Simulation summary

transition-state theory on optB88-vdW//r2SCAN+rVV10 gives the reaction SiH4 → SiH3* + H* on p(2×2) asymmetric-dimer structure of clean Si(100) (supercell area 1.18 nm², p_gas = 10 Pa) (remark: r2SCAN+rVV10 missed its lab check on sticking probabilities; a lower path may exist) a Arrhenius activation energy of the reaction from the adsorbed state (250 °C) of 0.34 eV, a log10 of the rate constant of the reaction from the adsorbed state in s⁻¹ (250 °C) of 8.9, a log10 of the reverse rate constant in s⁻¹ (250 °C) of -6.6 and a log10 of the reaction probability per collision (250 °C) of -2.7. r²SCAN gives a Ga atom (bonded to 4 O; 2.71 Å from the defect) at interstitial H (charge +1; as a hydroxyl; nearest metals Ga at 2.4 Å, Ga at 2.4 Å, Ga at 2.7 Å, Ga at 2.8 Å and Ga at 3.0 Å) in a-InGaO (In:Ga = 1:2) (remark: not checked against measurements; a learned potential made the glass; includes a lasting rearrangement of the glass; without the cell's charged background, about 0.2 eV higher per unit of positive charge; with the core hole its sign may differ) an initial-state Ga 1s binding-energy shift (relative to its element's mean in the defect-free film) of 0.28 eV and an initial-state Ga 1s binding-energy shift (relative to the same atom without the defect) of 0.02 eV.